DFT results

single In adatom at a densely packed step edge of Ta(110) | r2SCAN+rVV10 (remark: this method missed its lab check on barriers; the slab's magnetism may be an artefact) | energy barrier for hops parallel to the step, at its lower edge: 0.256 eV